First-principles data

[r²SCAN] Sc4CoNi3Ga8 [Cm, monoclinic]: density of states within about 0.4 eV of the Fermi level = 0.477 states/eV per atom
[HSE] MgYAu2 [Amm2, orthorhombic]: formation energy = -0.70 eV per atom
[PET-OMAD-S+D3(BJ) (machine-learned potential)] Mg2CdS2Te [Cmc21], +4.5% biaxial strain in the (001) plane: energy relative to the unstrained cell = 22.83 meV/atom, mean in-plane stress, positive in tension = 2.972 GPa
[PET-OMat-S (machine-learned potential)] CsMg4SbAs2 [P4/mmm], -1% biaxial strain in the (100) plane: energy relative to the unstrained cell = 0.902 meV/atom, mean in-plane stress, positive in tension = -0.507 GPa
[MACE-MPA-0 (machine-learned potential)] Nb8Ta3AlMo4 [Pm-3m]: formation energy = -0.07 eV per atom
[HSE] CoCuO4 [I4_1md, tetragonal], same cell size and shape as IrCuO4: largest spin moment on one atom = 1.060 μB
[PET-OMat-S (machine-learned potential)] Zr2Ta2NbRu [C2/m, monoclinic]: bulk modulus = 162 GPa
[HSE] Ca2SnPbAsP [P4mm, tetragonal], biaxially strained by +2% in the (001) plane: volume = 28.2 Å³ per atom
[PBEsol+U] YNi2TaO6 [R3, rhombohedral]: largest spin moment on one atom = 1.766 μB
[SevenNet-l3i5 (machine-learned potential)] Cd7MgS7Se [R3m, rhombohedral]: volume = 26.3 Å³ per atom
[TASK] Pb3Be3S2Se4 [Cm, monoclinic], uniaxial strain ε = +0.75% along [010] (remark: doubtful): electron effective mass = 1.06 electron masses
[r²SCAN] La2Fe2O3S2 [I4/mmm, tetragonal] (remark: doubtful: the average over energy may be far from the value at the Fermi level itself, and can even change the other way): density of states within about 0.2 eV of the Fermi level = 0.256 states/eV per atom
[r²SCAN+D3(BJ)] α-As2Te3 [C2/m, monoclinic], +3% strain along [001], no Poisson relaxation: electron effective mass = 0.12 electron masses; vs experiment: unstrained As2Te3 (C2/m): electron mass = 0.36 m_e (300 K)
[HSE] K2SnF6 [Fm-3m, cubic]: calculated band gap = 7.85 eV
[r²SCAN+D3(BJ)] C12H4F4Br2O2 [P-1] (remark: doubtful): electron effective mass = 2.32 electron masses
[EAM (force field)] TiTa2Mo5 [I4/mmm] (remark: without LO-TO splitting): highest zone-center phonon = 297 cm⁻¹
[r²SCAN+rVV10] C10O10Tc2 [C2/c, monoclinic] (remark: doubtful): electron effective mass = 2.27 electron masses
[r²SCAN+D3(BJ)] InBi2Te4 [R3m, rhombohedral], 10% unlike-species pairs, R3m ordering: density = 7.494 g/cm³, mean distance to the nearest neighbour = 3.068 Å, lattice constant a = 4.430 Å, lattice constant c = 81.62 Å
[r²SCAN] Ti2Pt6B [Fm-3m], on the lattice of Ti2Co6B: density of states within about 0.2 eV of the Fermi level = 0.987 states/eV per atom
[GLLB-SC] GeC [P3m1, trigonal], under an applied pressure of 20 GPa: calculated smallest direct gap = 4.478 eV
[r²SCAN-L] Sc3NiZn2 [P4/mmm, tetragonal]: density of states within about 0.2 eV of the Fermi level = 0.722 states/eV per atom
[r²SCAN+SOC] Rh2Pd2SbAs [P4mm, tetragonal], uniaxial strain ε = -2% along [110]: density of states within about 0.2 eV of the Fermi level = 0.148 states/eV per atom
[rev-vdW-DF2] SnMo3S2Se4Te2 [P3m1, trigonal]: formation energy = -0.55 eV per atom
[HSE06+D3(BJ)] C6H8N3O5Re [P-1, triclinic]: calculated smallest direct gap = 4.464 eV, shear modulus (Hill average) = 6.14 GPa, Young's modulus (Hill average) = 15.73 GPa, Poisson's ratio (Hill average) = 0.281
[HSE] Sn4Ge4SeSTe6 [Pm], +2% biaxial strain in the (001) plane, other dimensions held: calculated band gap = 0.76 eV
[WC] ScMnPt2 [P4/mmm, tetragonal], biaxially strained by -2.4% in the (001) plane: magnetic moment = 0.95 μB per atom
[PET-OMat-S (machine-learned potential)] Sc2MnGeO6 [R3, rhombohedral]: bulk modulus = 159 GPa
[MACE-MPA-0+D3(BJ) (machine-learned potential)] RbIrS2 [P-3m1]: elastic constant C44 = 36.99 GPa, Poisson's ratio (Hill average) = 0.266, longitudinal speed of sound in a polycrystal = 4.532 km/s, transverse speed of sound in a polycrystal = 2.558 km/s, elastic Debye temperature = 306.2 K
[r²SCAN] Mn5FeC2 [Pmn21], at 6 GPa: density of states within about 0.4 eV of the Fermi level = 1.092 states/eV per atom
[MACE-MPA-0 (machine-learned potential)] CoCuIn [I4mm, tetragonal] (remark: without LO-TO splitting): highest zone-center phonon = 178 cm⁻¹
[r²SCAN] Co5PdFe2 [R3m, rhombohedral]: density = 9.047 g/cm³, mean distance to the nearest neighbour = 2.498 Å, lattice constant a = 2.561 Å, lattice constant c = 49.73 Å, mean distance from the Fe site to its 12 nearest neighbours = 2.579 Å
[GGA-PBEsol] Zr3TiC2Ga2 [P3m1, trigonal]: formation energy = -0.78 eV per atom